| formula | space group | system | functional | remark | result |
|---|---|---|---|---|---|
| Ba2MgO3 | C2/c | S_O center (site 1 of 4), 1/12 substitution | LDA | - | calculated widest DOS gap near the Fermi level EF 3.192 eV; calculated gap between the highest occupied and lowest unoccupied levels 3.192 eV |
| SnBiSbTe4 | P2/m | 2D form, 2 ML | rev-vdW-DF2 | - | EA 4.52 eV |
| LaIr2O6 | P-31m | - | r²SCAN | - | a 5.264 angstrom; length of lattice vector c 5.112 angstrom |
| BaAl2Ti2O8 | P-3 | - | r²SCAN+D3(BJ) | - | mean atomic volume 16.2 Å³/atom |
| Sr2HfS4(100) | Pbam | 14.6 Å thin film | optPBE-vdW | doubtful: it includes the strain energy of another functional's geometry | γ_surf 0.96 J/m² |
| TaSe2 | R-3m | 2D form, 1-layer | HSE06+D3(BJ) | - | DOS near EF (about ±0.2 eV) 0.489 states/eV per atom |
| LuSeO3Cl(010) | Pnma | 10.2 Å thin film | HSE06 | - | calculated band-gap energy 5.89 eV |
| spinel Lu2MnSe4 | - | - | HSE06 | - | calculated widest DOS gap near the Fermi level EF 1.760 eV; calculated gap between the highest occupied and lowest unoccupied levels 1.760 eV; highest spin moment of any atom 4.585 μB |
| SrCu2O2 | I41/amd | Zn substituting for Cu, 1 in 12 | optPBE-vdW | doubtful: it includes the strain energy of another functional's geometry | substitutional energy 0.66 eV |
| Pr2CuO4(100) | I4/mmm | 9.8 Å thin film | GGA-PBEsol | - | calculated band-gap energy 0.00 eV |
| La4YSe5(110) | I4/mmm | 11.9 Å thin film | GGA-PBEsol | - | DOS near EF (about ±0.2 eV) 0.684 states/eV per atom |
| CaLaIrCu(110) | Amm2 | 8.6 Å thin film | HSE06 | - | WF 3.03 eV |